Computed values

1. ZnCoSe2 [P-4m2, no. 115]: HSE06 (remark: not the ground state) magnetic moment per atom 0.75 Bohr magnetons per atom
2. W3VS6Se2 [P3m1, no. 156]: HSE03 magnetic moment per atom 0.08 Bohr magnetons per atom
3. Cr3Hf2Ta3C8 [P2/m, no. 10], uniaxial strain ε = +1.5% along [001]: PBEsol (remark: doubtful) magnetic moment per atom 0.28 Bohr magnetons per atom
4. Co3Ga [Immm]: AM05 magnetic moment per atom 1.08 Bohr magnetons per atom
5. Li14Mn2O9 [P-3], +3% biaxial strain in the (0001) plane: r2SCAN magnetic moment per atom 0.40 Bohr magnetons per atom
6. RbMgCrBr6 [P312, no. 149]: SCAN magnetic moment per atom 0.33 Bohr magnetons per atom
7. MnS2 [Fd-3m, no. 227]: HSE06 magnetic moment per atom 1.00 Bohr magnetons per atom
8. FeMnPt4Ni4 [P4mm, no. 99]: r2SCAN+rVV10 (remark: not the ground state) magnetic moment per atom 1.19 Bohr magnetons per atom
9. ZnMnSi [P4/nmm]: PBEsol+SOC (remark: not the ground state) magnetic moment per atom 0.58 Bohr magnetons per atom
10. O [P42/mnm, no. 136], 6 GPa: r2SCAN+D4 magnetic moment per atom 1.00 Bohr magnetons per atom
11. Ru6CoRh [Pm-3, no. 200]: PBEsol (remark: doubtful) magnetic moment per atom 0.08 Bohr magnetons per atom
12. BaVCoP2 [I-4m2, no. 119], in the unit cell of SrVCoP2: r2SCAN magnetic moment per atom 0.41 Bohr magnetons per atom
13. KMnF3 [I4/mcm, no. 140]: TASK (remark: not the ground state) magnetic moment per atom 1.00 Bohr magnetons per atom
14. Ru4FeGa5 [P4/mmm, no. 123]: MGGAC (remark: doubtful) magnetic moment per atom 0.26 Bohr magnetons per atom
15. Li2InNiF8 [Cmmm], at 9 GPa: TASK magnetic moment per atom 0.25 Bohr magnetons per atom
16. SrRuTeO6 [P312], -2.25% biaxial strain in the (0001) plane, other dimensions held: LDA magnetic moment per atom 0.22 Bohr magnetons per atom
17. Mo2CrPdN [P4/mmm]: LDA magnetic moment per atom 0.00 Bohr magnetons per atom
18. Mn2SnAl [P4/mmm, no. 123]: PBEsol+SOC magnetic moment per atom 1.10 Bohr magnetons per atom
19. C4H16Cl4FeN2 [P21/c, no. 14], 1.5 GPa: rVV10 magnetic moment per atom 0.15 Bohr magnetons per atom
20. PtCoGa [C2/m, no. 12]: PBEsol magnetic moment per atom 0.36 Bohr magnetons per atom
21. La2CuN3 [Immm, no. 71], ε_biax = +2.4% in the (100) plane: LDA magnetic moment per atom 0.00 Bohr magnetons per atom
22. FePt3 [P4/mmm, no. 123]: LDA (remark: not the ground state) magnetic moment per atom 0.85 Bohr magnetons per atom [expt.: FePt3 (disordered, Fm-3m): saturation moment per atom = 1 μB (disordered by plastic deformation, 24.9 at.% Fe)]
23. BiCrCl6 [C2, no. 5]: AM05+U+SOC magnetic moment per atom 0.37 Bohr magnetons per atom
24. Fe7Si2O12 [C2/c, no. 15]: LDA magnetic moment per atom 1.31 Bohr magnetons per atom